First-principles data

hydroxylated α-cristobalite SiO2(101) (single silanols, 4.9 OH/nm²), band of the Si-O stretch of OH bonded to Si (mixed with the motion of the slab's own bonds; the higher in wavenumber of 2 such; one mode per cell) at the reacting site after the step O-SiH2I* + H2O → O-SiH2(OH)* + HI (earlier: SiH2I2 binds at O-H and loses I as HI), slab model with a cell area of 1.6 nm² by rev-vdW-DF2 (remark: the product may have lower forms) -> mean length of the stretching bonds 1.635 Å
Si(100)-(2×1), with one NH2 and one H on each dimer, and every NH2 on the same side of the row, band of the antisymmetric N-H stretch of NH2 bonded to Hf and Si (one mode per cell) at the reacting site after the step N-H* + HfCl4 → N-HfCl3* + HCl, 1.2 nm² cell by PBEsol (remark: the product may have lower forms) -> mean length of the stretching bonds 1.030 Å